Calculated properties

compound; symmetry; case; method; result
C₂₆H₁₆O₂; P2₁/c; pressurized to 1.5 GPa; SCAN0; theoretical electronic band gap 3.21 eV
Ta8SeS3; I4mm; at 12 GPa; r²SCAN+D3(BJ); cell volume per atom 15.9 Å^3/atom
HgBe₆Te₇; I4̄m2; -; MACE-MPA-0 (machine-learned potential); formation energy from the elements -0.33 eV/atom
Sr4PbO5; I4/mmm; -; r²SCAN; formation energy from the elements -2.64 eV/atom